Computed values

monoclinic As2SSe2 [C2/m], substitutional Si on the As site (Si_As) (6-fold site), 1 out of 12; r2SCAN+D3(BJ); cell length b: 3.694 Å; cell parameter along the c axis: 9.358 Å; mean dopant–neighbour distance over the 6 closest atoms: 2.424 Å; relative change in volume per atom: -1.197 %